We ran HSE06 on a complex of an interstitial H atom and a vacant Si site in 4H-SiC (hexagonal Si site, spin moment 1 μB in charge state 0 and 2 μB in charge state -1) (remark: may be a broken-symmetry spin state; the spin is unsure) and found that its ΔQ in the one-dimensional configuration coordinate diagram (0/-1) is 0.72 amu^½ Å and its largest atom displacement on changing charge state, 0/-1 is 0.07 Å.
We ran r2SCAN+rVV10 on a freestanding HfO$_{2}$ membrane with (100) faces and 6 cation layers, derived from the polar oIII polymorph (Pca2_1) (polar axis along c, 2 HF adsorbed on each surface per 25 Å² cell) (remark: not checked against measurements; the bare film is only metastable) and found that its ΔE$_{ads}$ per HF vs. the bare slab (exothermic if negative) is -2.233 eV.